DFT results

| compound | symmetry | system | functional | result |
|---|---|---|---|---|
| ordered In0.5Al0.5Se0.5Te0.5 | - | 2D form | DFT-PBE | unit-cell parameter a 4.059 Å; average nearest-neighbor distance ⟨d_NN⟩ 2.651 Å; thickness between the outermost atoms 5.255 Å; average distance from Al to its 4 nearest neighbors 2.590 Å |
| ordered Ge0.9Si0.1 | Cm, monoclinic | - | DFT-PBEsol | unit-cell parameter a 6.926 Å; b 20.00 Å; c-axis length 4.009 Å |